## clean (0001) surface of ruthenium, reaction Ru(cymene)(chd) → C16H21Ru* + H* (by C-H scission; Ru(cymene)(chd) = (1,3-cyclohexadiene)(p-cymene)ruthenium) at a full inhibitor layer of bis(dimethylamino)dimethylsilane (bound by SiMe2(NMe2)2 → SiC6H17N2* + ½ H2; 1.9 per nm²), A = 1.57 nm², P = 10 Pa
transition-state theory on r²SCAN+rVV10 results
remark: not checked against measurements; an unconfirmed saddle; assumes that the H is carried off; the inhibitors move aside, over an unknown barrier; with estimated vibrations
log10 of the net rate per site in s⁻¹ at 150 °C, ignoring competing reactions: -15.4
log10 of the net rate per site in s⁻¹ at 250 °C, ignoring competing reactions: -13.0
log10 of the net rate per site in s⁻¹ at 350 °C, ignoring competing reactions: -11.4

## a-Si3N4 with 4.3 NH2/nm² and 4.3 NH/nm², reaction [C5H9O2]* + Ru(EtCp)2 → EtCp* + [C5H9O2]Ru(EtCp) (Ru(EtCp)2 = bis(ethylcyclopentadienyl)ruthenium) at a full inhibitor layer of pivalic acid (bound by tBuCOOH + NH2* → C5H9O2* + NH3; 3.4 per nm²), A = 1.16 nm², P = 10 Pa
transition-state theory on HSE06-D3(BJ)//r²SCAN+rVV10 results
remark: not checked against measurements; from a constrained structure, not a true saddle; its edge-sharing tetrahedra may be unusually reactive; one patch of a glass that a learned potential made; other bonds change too; the final products' energy is unknown; the slab has a lower form; with estimated vibrations
log10 of the net rate per site in s⁻¹ at 150 °C, ignoring competing reactions: -111.4
log10 of the net rate per site in s⁻¹ at 250 °C, ignoring competing reactions: -90.4
log10 of the net rate per site in s⁻¹ at 350 °C, ignoring competing reactions: -76.1

## clean (111) surface of copper, reaction HfCp(NMe2)3 → C11H22HfN3* + H* (by C-H scission; HfCp(NMe2)3 = (cyclopentadienyl)tris(dimethylamido)hafnium) at a full inhibitor layer of pivalic acid (bound by tBuCOOH → C5H9O2* + ½ H2; 3.4 per nm²), A = 1.48 nm², P = 10 Pa
transition-state theory on rev-vdW-DF2//r²SCAN+rVV10 results
remark: not checked against measurements; a product has no bond to the surface, and might desorb; an unconfirmed saddle; assumes that the H is carried off; the inhibitors move aside, over an unknown barrier; with estimated vibrations
log10 of the net rate per site in s⁻¹ at 150 °C, ignoring competing reactions: -16.4
log10 of the net rate per site in s⁻¹ at 250 °C, ignoring competing reactions: -13.8
log10 of the net rate per site in s⁻¹ at 350 °C, ignoring competing reactions: -11.9

## a-HfO2 (6.7 OH/nm²), reaction O-H* + Hf(NEtMe)4 → O-Hf(NEtMe)3* + HNEtMe (Hf(NEtMe)4 = tetrakis(ethylmethylamido)hafnium) at a full inhibitor layer of bis(dimethylamino)dimethylsilane (bound by SiMe2(NMe2)2 + H* → SiC4H12N* + C2H7N; 1.7 per nm²), A = 1.19 nm², P = 10 Pa
transition-state theory on r²SCAN+rVV10 results
remark: not checked against measurements; a surface atom is drawn up, over an unknown barrier; an unconfirmed saddle; one patch of a glass that a learned potential made; with estimated vibrations
log10 of the net rate per site in s⁻¹ at 150 °C, ignoring competing reactions: -15.2
log10 of the net rate per site in s⁻¹ at 250 °C, ignoring competing reactions: -13.4
log10 of the net rate per site in s⁻¹ at 350 °C, ignoring competing reactions: -12.1

## a-Al2O3 (7.2 OH/nm²), reaction Mo(CO)6 → Mo(CO)5* + CO at a full inhibitor layer of ethanethiol (bound by EtSH + OH* → C2H5S* + H2O; 4.5 per nm²), less one molecule per cell,, A = 1.11 nm², P = 10 Pa
transition-state theory on HSE06-D3(BJ)//r²SCAN+rVV10 results
remark: not checked against measurements; one patch of a glass that a learned potential made; the slab has a lower form; with estimated vibrations
log10 of the net rate per site in s⁻¹ at 150 °C, ignoring competing reactions: -7.8
log10 of the net rate per site in s⁻¹ at 250 °C, ignoring competing reactions: -6.5
log10 of the net rate per site in s⁻¹ at 350 °C, ignoring competing reactions: -5.5

## Si(100)-(2×1), with one H on each dimer atom, reaction Si-H* + MoOF4 → Si-(MoOF4·H)*, 1.18 nm² cell, gas at 10 Pa
transition-state theory on r²SCAN+rVV10 results
remark: this method missed its lab check on sticking probabilities; an electron probably moves on adsorption; the product can fall back, so it assumes a further step that takes 1 s; with estimated vibrations
log10 of the net rate per site in s⁻¹ at 150 °C, ignoring competing reactions: -12.9
log10 of the net rate per site in s⁻¹ at 250 °C, ignoring competing reactions: -12.8
log10 of the net rate per site in s⁻¹ at 350 °C, ignoring competing reactions: -12.8
log10 of the net rate per site in s⁻¹ at 450 °C, ignoring competing reactions: -12.8

## a-Ta2O5 (4.7 OH/nm²), reaction O-H* + HfCp(OMe)3 → O-Hf(OMe)3* + CpH (HfCp(OMe)3 = (cyclopentadienyl)trimethoxohafnium), A = 1.27 nm², P = 10 Pa
transition-state theory on optB88-vdW//r²SCAN+rVV10 results
remark: r2SCAN+rVV10 missed its lab check on sticking probabilities; includes a rearrangement of the surface; one patch of a glass that a learned potential made; the slab has a lower form; with estimated vibrations
log10 of the net rate per site in s⁻¹ at 150 °C, ignoring competing reactions: 4.1
log10 of the net rate per site in s⁻¹ at 250 °C, ignoring competing reactions: 4.1
log10 of the net rate per site in s⁻¹ at 350 °C, ignoring competing reactions: 3.9
log10 of the net rate per site in s⁻¹ at 450 °C, ignoring competing reactions: 3.0

## bare Mo(110), reaction MoCl5 → MoCl5* (between the inhibitors) at a full inhibitor layer of pivalic acid (bound by tBuCOOH → C5H9O* + O* + ½ H2; 2.6 per nm²), 1.54 nm² cell, gas at 10 Pa
transition-state theory on optB88-vdW//r²SCAN+rVV10 results
remark: not checked against measurements; from a constrained structure, not a true saddle; other bonds change too; the adsorbed precursor is ionized, so this holds only at about one per cell; the product can fall back, so it assumes a further step that takes 1 s; the top may be a constrained point on the way into the layer; with estimated vibrations
log10 of the net rate per site in s⁻¹ at 250 °C, ignoring competing reactions: -0.7
log10 of the net rate per site in s⁻¹ at 400 °C, ignoring competing reactions: -3.7
log10 of the net rate per site in s⁻¹ at 550 °C, ignoring competing reactions: -5.6